Computed values

## ZnTiMoO6 (R3, #146)
r2SCANh results
ε(0): 23.6